Calculated properties

crystal & symmetry & system & method & remark & magnetization M [μB/atom] \\
\hline
Mn$_{7}$NaO$_{7}$F & P3m1, #156 & +1.6% [0001] uniaxial strain & PBE0 & not the ground state & 2.19 \\